First-principles data

Within r²SCAN with spin–orbit coupling, monoclinic C8H12CaN2O8 [P21/c, No. 14] is found to have a valence spin splitting of 0.00 meV, a valence spin splitting coefficient α of 0.00 eV Å, a conduction spin splitting of 0.00 meV and a conduction spin splitting coefficient α of 0.00 eV Å.
cubic ScIrPdSn [F-43m, No. 216] was studied in r²SCAN, where its plasma frequency equals 5.29 eV, its rms Fermi velocity equals 5.53 ×10⁵ m/s and its resistivity times mean free path equals 10.5 ×10⁻¹⁶ Ω m².
alpha-Tl2TeO3 was studied in r²SCAN+rVV10, where its hole density of states mass equals 1.4 m_e, its effective density of valence states at 300 K equals 4.1e+19 per cm³ and its distance to the next valence band equals 0.02 eV.
Within r²SCAN, monoclinic RhPt3B2 [Pm, No. 6] is found to have a volume of 12.8 Å³/atom.
ScPt3Ge2 [C2/m] was studied in r²SCAN, where its electrons per atom (filled shells, Ge 4p) equals 3.0 and its band centre from the Fermi level (filled shells, Ge 4p) equals -4.48 eV.
monoclinic Sr10Pd [C2/m, No. 12] was studied in r²SCAN, where its magnetisation equals 0.008 T and its spin polarisation at Fermi level equals -11 %.
FePd4Ag [Pmmm] was studied in r²SCAN, where its mean Bader charge (Fe) equals 0.77 e, its mean Bader charge (Pd) equals -0.22 e and its mean Bader charge (Ag) equals 0.12 e.
tetragonal Ir2AgZn9 [P4/mmm, No. 123] was studied in r²SCAN, where its mean Bader charge (Ir) equals -1.02 e, its mean Bader charge (Ag) equals -0.33 e and its mean Bader charge (Zn) equals 0.26 e.